chalcopyrite beryllium silicon nitride | hybrid DFT (HSE06) | calculated VBM–CBM gap 4.87 eV